Ag<sub>7</sub>F<sub>31</sub>Zr<sub>6</sub> (R-3, no. 148), +1% uniaxial strain along [11-20], other dimensions held by PET-OMat-S (machine-learned potential) -> E(ε) − E(0) 0.466 meV/atom, uniaxial tensile stress (negative in compression) 1.134 GPa
AgAl<sub>4</sub>Co<sub>3</sub> (P3m1, no. 156) by hybrid DFT (HSE06) -> magnetization M 0.65 μB per atom
monoclinic hafnium oxide (P2<sub>1</sub>/c, no. 14), +3% shear strain between [010] and [001] by hybrid DFT (HSE06) -> average nearest-neighbour interatomic distance 2.061 angstrom, smallest first-neighbour distance of oxygen 2.025 angstrom, maximum distance from O to its first-shell neighbors 2.273 angstrom
Cr<sub>3</sub>Mg<sub>4</sub>Mn<sub>4</sub>Mo<sub>4</sub>W (P-43m, no. 215) by DFT (r2SCAN) (remark: doubtful) -> volume per atom 15.7 A^3/atom
AgF<sub>6</sub>S<sub>16</sub>Sb (C2/c, no. 15), at 0.5 GPa by r²SCAN+D3(BJ)-ATM (remark: doubtful) -> hole conductivity effective mass (directional harmonic mean) 4.729 m_e
CH<sub>2</sub>As<sub>4</sub> (P1, no. 1) by r²SCAN+D3(BJ) -> ρ 3.911 g cm⁻³, average nearest-neighbour interatomic distance 1.701 angstrom, lattice parameter a 3.699 angstrom, unit-cell edge length b 6.095 angstrom, unit cell dimension c 6.249 angstrom, mean distance between the As site and its first-shell neighbors 2.222 angstrom
O<sub>9</sub>Pb<sub>3</sub>RuTiZr (Amm2, no. 38), +2.4% biaxial strain in the (100) plane by WC -> near-Fermi-level density of states (DOS, window half-width ≈ 0.4 eV) 0.225 states/eV per atom, electron spin polarization in an energy window around E<sub>F</sub> -33.56 %, maximum local spin moment 1.135 μB
Ca<sub>2</sub>Sb<sub>2</sub>SeSr<sub>2</sub> (I4/mmm, no. 139), on the lattice of Sr2Ca2Sb2S by hybrid DFT (HSE06) -> theoretical lowest direct bandgap 1.617 eV, hole conductivity effective mass (directional harmonic mean) 0.367 m_e
Cr<sub>5</sub>Mn (Cmmm, no. 65), on the lattice of MoCr5 by revTPSS -> near-Fermi-level density of states (DOS, window half-width ≈ 0.2 eV) 1.094 states/eV per atom
BiO<sub>6</sub>Pb<sub>2</sub>Sc (R-3, no. 148), +1.5% uniaxial strain along [0001] by optB88-vdW -> theoretical energy band gap 1.57 eV
Al<sub>6</sub>Co<sub>5</sub> (Immm, no. 71), +1.6% uniaxial strain along [100], other dimensions held by hybrid DFT (HSE06) -> near-Fermi-level density of states (DOS, window half-width ≈ 0.4 eV) 0.255 states/eV per atom, E(ε) − E(0) 3.398 meV/atom, uniaxial tensile stress (negative in compression) 5.560 GPa
CsCl-type RuV by HISS -> near-Fermi-level density of states (DOS, window half-width ≈ 0.2 eV) 1.127 states/eV per atom, avg. Fermi velocity v<sub>F</sub> 4.333 10⁵ m/s
Ca<sub>2</sub>Ga<sub>2</sub>O<sub>5</sub> (Ima2, no. 46), -1.2% uniaxial strain along [010] by HSEsol -> absorption edge at α = 10 μm⁻¹ 5.490 eV, optical reflectance for 589 nm light 8.953 %, optical constant n at 589 nm 1.854, 589 nm extinction coefficient 0.000, optical constant n at 193 nm 2.149, 193 nm extinction coefficient 0.261
SrCaP4 (C2), at 1 GPa by DFT (PBEsol) (remark: doubtful: the k-mesh, or the interpolation on it, may be too coarse) -> near-Fermi-level density of states (DOS, window half-width ≈ 0.2 eV) 0.266 states/eV per atom
Hf2MoMn3 (R-3m) by vdW-DF-C09 -> near-Fermi-level density of states (DOS, window half-width ≈ 0.2 eV) 0.834 states/eV per atom, electron spin polarization in an energy window around E<sub>F</sub> 27.42 %, maximum local spin moment 1.194 μB
AgF<sub>6</sub>Rh (R-3, no. 148) by hybrid DFT (HSE06) (remark: doubtful: the run may have ended in a false, metastable or unconverged electronic or spin state) -> maximum local spin moment 1.507 μB